With r2SCAN meta-GGA, we obtain for the CaSc4Zn5(101) surface (space group P4/mmm) (6.6 Å thick film) a specific surface energy of 1.49 J/m2.

With HSE12s, we obtain for the Hf2PtNiSi2(11-20) surface (space group R3m) (4.2 Å thick film) a calculated smallest direct gap of 0.388 eV.

Calculations on the Ag2AlBO4(100) surface (space group I-4) (4.8 Å thick film) with r2SCAN meta-GGA yield an ionization energy of 5.24 eV.

Calculations on the BaSr2Sc2O6(101) surface (space group I4/mmm) (8.0 Å thick film) with r2SCAN meta-GGA yield a specific surface energy of 0.75 J/m2.

Calculations on a slab model of the (001) surface of MoSi2 (thickness t ≈ 8 Å) with DFT-LDA yield a D(E) averaged from about 0.2 eV below to about 0.2 eV above EF of 0.530 states/eV per atom.

Calculations on the Y2Te3(001) surface (space group Fddd) (6.4 Å thick film) with HISS (remark: doubtful: it includes the strain energy of another functional's geometry) yield a specific surface energy of 0.44 J/m2.

With BEEF-vdW, we obtain for the Cu2CdGeSSe3(010) surface (space group Cm) (12.0 Å thick film) a calculated band gap of 0.67 eV.

Calculations on a sheet of MgGeF4 (space group P1) (1 layer) with DFT-LDA yield a calculated smallest direct gap of 5.381 eV.